{"compound": "diamond cubic Si", "space_group": "Fd-3m", "system": "Ge on Si's site next to interstitial N, charge +1, Cs symmetry, local vibrational mode: the highest of 2, mainly a stretch of Si-N", "method": "r²SCAN", "harmonic wavenumber [cm-1]": 882, "ω_harm (64-site cell, 1 k-point) [cm-1]": 881, "harmonic frequency ω with nitrogen-15 substituted for the defect's nitrogen-14 atom [cm-1]": 861, "harmonic LVM frequency ω with one ³⁰Si instead of ²⁸Si at a distance of 1.70 Å from the defect N atom [cm-1]": 874}
{"compound": "amorphous SiO2 with a surface OH density of 4.1 nm⁻²", "system": "band of the scissor of CH2 bonded to C and N (mixed with the antisymmetric deformation of CH3 bonded to N; antisymmetric deformation of CH3 bonded to C; the lower in wavenumber of 2 such; one mode per cell) at the reacting site after the step O-H* + Hf(NEtMe)4 → O-Hf(NEtMe)3* + HNEtMe, 1.5 nm² supercell", "method": "r²SCAN+rVV10", "remark": "such values missed their lab check in r2SCAN+rVV10; one small patch, and a learned potential made the glass; the product may have lower forms", "harmonic wavenumber [cm-1]": 1462, "harmonic frequency with H replaced by D [cm-1]": 1053}